First-principles data

Co in P6₃/mmc, No. 194, fully relaxed (101̄0)[1̄21̄0] shear deformation by PBEsol => lowest phonon frequency on a small supercell's q-grid at shear strain γ = 10.5% (zone-center acoustic modes omitted, negative for an unstable mode) 3.53 THz